CdZnO2 (space group Pmn21) by r²SCAN -> mean electronic permittivity 6.35
Sb2Se3 (antimony(III) selenide) (space group Fdd2) by r2SCAN+rVV10 and r2SCAN -> mean electronic permittivity 24.50 [measured: Sb2Se3 (Sb2S3 type, Pnma): electronic permittivity 15.1 (single crystal, along c, 90 K, infrared reflectivity)]
V2MoO8 (space group Cm) by r2SCAN+rVV10 and r2SCAN -> mean electronic permittivity 5.73
Cu2ZnSnSeS3 (space group P1) by r²SCAN -> mean electronic permittivity 10.09
TbAgSe2 (space group I41md) by r²SCAN -> mean electronic permittivity 7.99
WMoO6 (space group R3m) by r²SCAN -> mean electronic permittivity 5.17
CuCd2GaSe4 (space group I-42m) by r2SCAN+rVV10 and r2SCAN -> mean electronic permittivity 8.16
MgHg2CdSe4 (space group I-42m) by r2SCAN+rVV10 and r2SCAN -> mean electronic permittivity 7.71
Ba3CaTiWO9 (space group P63mc) by r²SCAN -> mean electronic permittivity 4.05
Mg3BN3 (space group P4/mmm) by r²SCAN (remark: By 300 K the gap moves by over half of itself, which is too much for a theory of second order) -> mean electronic permittivity 4.70, mean static permittivity 13.4, mean polar phonon 67 meV, mean phonon 58 meV
SrCa3(CO3)4 (space group R32) by r²SCAN -> mean electronic permittivity 2.58
BaTa6O16 (space group Amm2) by r²SCAN -> mean electronic permittivity 5.04